First-principles data

hexagonal HfSiC2 (P6_3mc), Sb replacing Si (site 2 of 2), substitution level 1/12
functional: optB88-vdW
computed largest eigenvalue gap in the neighborhood of the Fermi level: 0.683 eV
computed energy of the lowest unoccupied state relative to the highest occupied state: 0.000 eV

hexagonal HfCrAlC (P-6m2), neutral interstitial Al, 32-atom supercell
functional: rev-vdW-DF2
remark: doubtful
cell spin magnetic moment: 12.02 μ_B

tetragonal Mn8Si (I4/mmm)
functional: r2SCAN
heat of formation: 0.33 eV atom⁻¹

YScO3 (R-3), (10-11) surface, 13.6 Å film
functional: r2SCAN
ionization energy: 4.85 eV

orthorhombic Mn6GeGa (Amm2)
functional: optB88-vdW
magnetic moment per atom: 1.14 μ_B/atom

orthorhombic La3Ti4O12 (Amm2), neutral O vacancy defect (site 4 of 5), 38 atoms per supercell, pure elements as reference
functional: PBEsol
ΔEf: 6.08 eV

tetragonal Zr4ZnGa (I422), neutral interstitial Zn, 24 atoms per supercell, pure elements as reference
functional: PBEsol
ΔEf: 2.00 eV

WCr (Pm-3m), (110) surface, 6.4 Å film
functional: PET-OMat-S (machine-learned potential)
surface energy σ: 3.26 J/m2

stannite CZGSe (I-42m), Sb replacing Se, substitution level 1/16
functional: N12
remark: doubtful: it includes the strain energy of another functional's geometry
substitution energy E_sub: 1.35 eV

rhombohedral CaPdAgZn (R3m)
functional: PET-OMAD-S (machine-learned potential)
remark: without LO-TO splitting
highest Γ-point phonon frequency: 207 cm⁻¹

orthorhombic Sr2Cu3O5 (Cmmm)
functional: PBEsol
heat of formation: -1.54 eV atom⁻¹

Ga5AlN6 (Pm), neutral N vacancy (site 6 of 6), 24-atom cell
functional: HSE06
computed largest eigenvalue gap in the neighborhood of the Fermi level: 2.159 eV
computed energy of the lowest unoccupied state relative to the highest occupied state: 0.000 eV